formula & symmetry & system & functional & remark & result \\
\hline
wurtzite CdS & P63mc & Au on Cd's site & DD-RSH-CAM & - & nearest-neighbour Au–S distance, charge state +2 2.31 Å; displacement of Au from the lattice site in charge state +2 1.15 Å; nearest-neighbour Au–S distance, charge state 0 2.37 Å; displacement of Au from the lattice site in charge state 0 0.47 Å; nearest-neighbour Au–S distance, charge state -1 2.34 Å; displacement of Au from the lattice site in charge state -1 1.01 Å \\
Ti→S substitution at the coincident-site-lattice interface of C54 TiSi2(001) and 2H (wurtzite) AlN(000-1) with N termination & - & solute density one per 0.79 nm², 4:9 coincidence cell, 0.1° rotation, AlN strained by 2.5% and 1.9%, cell setting with a shortest and c longest & DFT-PBEsol & not checked against measurements; an idealized interface, with no sites tried inside the AlN; the solute relaxes over 1 Å off that site & energy of the solute at its most stable segregation site minus that on a substitutional site in bulk TiSi2 -2.35 eV \\
amorphous Ga-Zn-O with Ga:Zn = 1:2 & - & Ga atom (bonded to 4 O at 1.80 to 1.86 Å), defect-free, melt-quenched sample 7 & r2SCAN with semicore states & such values missed their lab check; a learned potential made the glass & NQCC C_Q for Ga-71 15.1 MHz \\
rock salt AlN with P on 2.08% of the anion sites & - & no applied stress or strain, modeled with an Al48PN47 cell & DFT (LDA) & the same calculation in r2SCAN+rVV10 missed its lab check & ΔE relative to wurtzite 241.6 meV per formula unit \\
alpha-Al2O3 & R-3c & Mo on Al's site, neutral, 3 unpaired electrons & HSE06 (partly with r2SCAN force constants) + T-matrix & not checked against measurements; leaves out scattering by the defect's spin or reorientation & lowest resonance frequency in phonon scattering from the phase shifts, including broad resonances 5.8 THz \\
amorphous InGaZnO4 surface model (OH coverage = 6.9 nm⁻²) & - & band of the O-H stretch of hydrogen-bonded OH bonded to Ga and In (one mode per cell) at the reacting site after the step O-AlCl2* + H2O → O-AlCl(OH)* + HCl (earlier: AlCl3 monomer binds at O-H and loses Cl as HCl), 1.2 nm² supercell & r2SCAN+rVV10 & such values missed their lab check in r2SCAN+rVV10; one small patch, and a learned potential made the glass; noisy force constants; the product may have lower forms; rough for a hydrogen-bonded group & Morse-estimated fundamental ν01 2967 1/cm \\
reaction TiCpCl3* → TiCl3* + (Cp)* on Al-terminated Al3Ti(110) precovered with 2.9 CH3CH(CH2)CH3 per nm² & - & 1.4 nm² surface supercell & harmonic transition-state theory on RPBE//rev-vdW-DF2 & the barrier may be too high, as the path starts above the reactants' lowest state; the layer rearranges into a higher form than its reference, and a lower one may exist; the search may have missed a lower arrangement of the layer; may be too fast, as any rise to the separated fragments isn't counted & log10 γ (reaction probability per gas-phase collision with the surface, no blocking by the layer, 300 °C) -33.4 \\
Ni3Sn4 & C2/m, No. 12 & Ni3Sn4-type structure, axes b < c < a, β = 105°, in shear on (100) along [010], other stresses relaxed & DFT (r2SCAN) & this method missed its lab check & ideal shear strength (ISS) taken as the first peak in true stress 9.50 GPa; normalized ideal shear strength τ_max/G 0.175 \\
bare Re(0001) & - & ordered monolayer of the thiol C12H26S (R-SH → RS* + ½ H2, R = dodecyl), 3.81 molecules per nm², 1 per cell & optB88-vdW on rev-vdW-DF2 geometries & not checked against measurements & reaction energy per molecule relative to the uncoated surface and gas-phase molecules (negative = favorable) -3.38 eV \\
La substituting for Hf at the (011) twin boundary in monoclinic HfO2 & - & substituting for Hf 2.3 Å from the boundary plane, charge -1, one solute atom per 1.13 nm² & DFT (r2SCAN) & not checked against measurements; no finite-size charge correction; the two grains differ in potential & impurity segregation energy with respect to a substitutional lattice site in bulk HfO2 (negative if bound) -0.91 eV \\
amorphous In-Ga-Zn oxide (In:Ga:Zn = 10:1:1) & - & In atom (bonded to 6 O at 2.13 to 2.24 Å), defect-free, quenched sample 5 & r2SCAN with semicore states & such values missed their lab check, which had only other elements; a learned potential made the glass & C_Q (e²qQ/h) of ¹¹⁵In 105 MHz \\
the gas-phase protolysis Ga(C2H5)3 + CH3CH2OH → Ga(CH3CH2O)(C2H5)2 + C2H6 & - & - & transition-state theory with Eckart tunneling on PBE0-D3(BJ)//ωB97X-D3(BJ) & the same calculation in ωB97M-V missed its lab check on rates & log₁₀ of the second-order rate constant (cm³ molecule⁻¹ s⁻¹) in the infinite-pressure limit at 100 °C -18.2; log₁₀ of the second-order rate constant (cm³ molecule⁻¹ s⁻¹) in the infinite-pressure limit at 200 °C -17.7; log₁₀ of the second-order rate constant (cm³ molecule⁻¹ s⁻¹) in the infinite-pressure limit at 300 °C -17.2; log₁₀ of the second-order rate constant (cm³ molecule⁻¹ s⁻¹) in the infinite-pressure limit at 400 °C -16.9 \\
polar orthorhombic (Pca21) HfO2 with Y on 6.25% of the cation sites and compensating vacancies on 1.56% of the O sites & - & (111) film, +3% biaxial strain, Hf30Y2O63 SQS cell, homogeneous polarization switching via Pbcm with O crossing the cation planes & DFT (r2SCAN) & the same calculation in r2SCAN+rVV10 missed its lab check; real films switch at far lower fields & theoretical intrinsic coercivity from the steepest slope of the polarization-reversal path, forward 20.7 MV/cm; theoretical intrinsic coercivity from the steepest slope of the polarization-reversal path, backward 19.4 MV/cm \\
amorphous In-Zn-O with In:Zn = 5:1 & - & O atom (bonded to 3 In and 1 Zn; 2.74 Å from the defect) at an O vacancy holding one H (charge +1; as H on metal; the missing O was bonded to 3 In; nearest metals In at 1.9 Å, In at 2.0 Å, In at 2.1 Å, In at 3.6 Å and In at 3.7 Å) & LAK on r2SCAN geometries & such values missed their lab check; a learned potential made the glass; the sign means little, as η is near 1 & ¹⁷O quadrupolar coupling constant C_Q 2.80 MHz \\
homogeneous gas reaction in which AlH(CH3)2 and BBr3 swap ligands to yield AlH(CH3)Br and BBr2CH3 & - & - & CCSD(T)//ωB97X-D3(BJ) & not checked against measurements; its basis overbinds saddles with such heavy atoms, so the barrier is probably too low & enthalpy of the singlet transition state relative to the separated reactants at 298 K 4.5 kJ mol⁻¹ \\
Ru diffusion along the Σ5 (001) twist grain boundary in fcc Ir & - & - & DFT-PBEsol & the same calculation in r2SCAN missed its lab check; not relaxed in its magnetic state & activation energy difference relative to bulk diffusion, along the easiest direction -1.92 eV; minimum Qgb plus segregation energy, relative to lattice diffusion -1.97 eV \\
Si(100)-(2×1), with one OH and one H on each dimer, and every OH on the same side of the row, after 3.4 exchanges per nm² of OH for Cl & - & one impact of a neutral 25 eV Ar atom, incident along the normal, on a line that passes 1.39 Å from Cl 1.9 Å above the top and 1.74 Å from Si 0.1 Å below the top, slab at 0 K, depths below the host's highest atom, negative above it & r2SCAN molecular dynamics & one trajectory, not a mean & Ek(projectile) at t = 1.2 fs 25.01 eV; Ek(projectile) at t = 7.1 fs 24.95 eV; Ek(projectile) at t = 13 fs 24.35 eV; Ek(projectile) at t = 19.1 fs 21.44 eV; Ek(projectile) at t = 25.9 fs 16.38 eV; Ek(projectile) at t = 33.3 fs 15.96 eV \\
gaseous LaBr & - & name: lanthanum monobromide & binary-encounter-Bethe (BEB) theory on G0W0 levels//ωB97X-D3(BJ) & not checked against measurements; a ground state's spin is unsure; spin-contaminated & total electron ionization cross section at 8 eV 2.04 Å²; total electron ionization cross section at 10 eV 3.48 Å²; total electron ionization cross section at 12 eV 5.20 Å²; total electron ionization cross section at 15 eV 7.54 Å²; total electron ionization cross section at 20 eV 9.96 Å²; total electron ionization cross section at 30 eV 12.1 Å² \\
C (carbon) & Fd-3m, No. 227 & As–C defect pair (As_C–C_i), minimum-energy configuration at every charge state & hybrid DFT (HSE06) & - & charge-state -1 relaxation volume, Fermi level pinned to the valence band edge 20.9 Å³; V_rel (q = -1, EF = CBM) 20.0 Å³; (dE_f/dε_∥)_min over orientations, (001) biaxial strain, tension positive, q = -1, EF = E_VBM -1321 meV/%; upper bound over defect orientations of the formation energy change per unit tensile biaxial strain in the (001) plane, charge -1, Fermi level at VBM -592 meV/%; strain derivative of the defect formation energy for uniaxial stress along [110] (tensile strain positive), charge state -1, EF at the VBM, minimum over defect orientations -727 meV/%; max. dE_f/dε over orientations (uniaxial stress ∥ [110], tensile ε > 0, q = -1, EF = E_VBM) -251 meV/% \\
amorphous In-Ga oxide (In:Ga = 2:1) & - & O atom (bonded to 1 In and 3 Ga at 1.86 to 2.65 Å), defect-free, quenched sample 4 & r2SCAN with semicore states & such values missed their lab check; a learned potential made the glass & ¹⁷O quadrupolar coupling constant C_Q 5.12 MHz \\
substitutional C on an O site with added H near the amorphous HfO2/amorphous InGa3Zn2O8 interface & - & 0.1 Å into the a-HfO2 from interface 1 & DFT (r2SCAN) & one site in one model; not checked against measurements & binding energy Eb referenced to an isolated H atom, positive for a bound state, with the defect charge unchanged at -1 3.90 eV \\
a single Fe adatom at an A step (with a square microfacet) of Zn(0001) & - & - & r2SCAN+rVV10 & this method missed its lab check on metal adatoms; probably depends on the cell's size; one such structure, met by chance & adsorption energy referenced to the free atom, for the incorporated or reconstructed state -4.027 eV \\
β-Ga2O3:Bi (C2/m) with [Bi] = 3.2×10²¹ cm⁻³ (8.33% of the Ga sites) & - & periodically repeated neutral dopants, site with 6 O neighbors, r2SCAN lattice constants of the pristine host, no SOC & DFT (r2SCAN) & not checked against measurements; one dopant per cell can't show mixed charge states & number of free carriers per dopant atom in the host bands 0.00 \\
Cd-doped wurtzite ZnO with Cd on 8.33% of cation sites & - & (0001) film, -1% biaxial strain, one Zn44Cd4O48 SQS & DFT-PBEsol & not checked against measurements & unit-cell dimension a 3.227 Å; c lattice parameter 5.306 Å \\
amorphous In-Ga-Zn oxide (In:Ga:Zn = 1:3:2) & - & 96 O atoms, defect-free, quenched sample 8 & LAK on r2SCAN geometries & such values missed their lab check; a learned potential made the glass & overall mean magnitude of the ¹⁷O NMR quadrupolar coupling C_Q 3.85 MHz; mean absolute ¹⁷O C_Q of the 66 OM3 sites (M = metal) 4.44 MHz; mean absolute ¹⁷O C_Q of the 29 OM4 sites (M = metal) 2.50 MHz \\
unmodified RuAl (110) surface & - & ordered monolayer of the alcohol C18H38O (R-OH → RO* + ½ H2, R = octadecyl) & rev-vdW-DF2 & not checked against measurements; r2SCAN+rVV10's magnetism here may be an artefact; a small difference, which magnifies errors & energy change per molecule added on taking the packing density from 3.19 to 3.99 per nm² (negative if energy is released) -2.9 eV; energy change per molecule added on taking the packing density from 3.99 to 5.32 per nm² (negative if energy is released) -2.3 eV \\
wurtzite GaN with Li on 4.17% of the cation sites and Ta on 4.17% of the cation sites & - & stress-free, one quasi-random Ga44Li2Ta2N48 cell, single domain & DFT-PBEsol & not checked against measurements & C11 316 GPa; C12 123 GPa; C13 93 GPa; C33 339 GPa; C44 84 GPa \\
Ni(tmeda)(C2H5)Cl adsorbed on Al-terminated NiAl(100) & - & tmeda: tetramethylethylenediamine & r2SCAN+rVV10//rev-vdW-DF2 & the same calculation in rev-vdW-DF2 missed its lab check; a bond is so stretched that an adsorbate may be little more than its pieces; a pose with a barely broken bond is lower; some starts fell apart, so it may be short-lived & ΔEf (vs. Ni(s), CH4(g), NH3(g), HCl(g), H2(g)) 5.31 eV \\
antipolar orthorhombic (Pbca) HfO2 with Ce on 6.25% of the cation sites & - & clamped to the polar phase's (001) plane at +1% biaxial strain, in its own lowest orientation, one quasi-random Hf30Ce2O64 cell & DFT (r2SCAN) & not checked against measurements & min(apc, bpc, cpc) 5.000 Å; pseudocubic lattice parameter bpc, with apc ≤ bpc ≤ cpc 5.109 Å; longest pseudocubic lattice constant 5.321 Å \\
a-SiOₓ (x = 1.75, Si40O70 model) & - & reaction Si-Si + NH3 → Si-NH2 + H-Si of one molecule with one Si-Si bond, typical 2.35 Å Si–Si bond, attacked Si bonded to 3 O and 1 Si, leaving Si to 3 O and 1 Si at angles 102°, 103°, 132° to the bond, transition state & r2SCAN+rVV10 & the glass is a bond-switching model; other bonds change too & QTAIM charge of the attacked Si center 3.12 e; net Bader charge on the departing Si 2.67 e; net Bader charge on the reacting molecule's N -1.46 e; Bader charge on the transferred H atom -0.31 e \\
interstitial H near the interface of HfO2 on Ge(001) & - & 1.4 Å into the amorphous HfO2 from interface 2, the lower (001) face of Ge against HfO2, bonded to 1 O at charge +1, bonded to 2 Hf at charge -1, Fermi level at the VBM of Ge, against H2 molecules & HISS & one site in one model; includes a wider rearrangement of the stack; its depth differs with its charge; not checked against measurements & formation energy of the defect with charge q = -1 3.05 eV \\
carbon vacancy close to the interface between a SiO2 overlayer and 4H-SiC(1-100) & - & 4-fold Si-coordinated site in 4H-SiC, 5.6 Å away from interface 1 & DFT (r2SCAN) & one site in one model; the same calculation in HSE06 missed its lab check & effective electron correlation energy, U_eff, of the defect in charge state -1 0.17 eV \\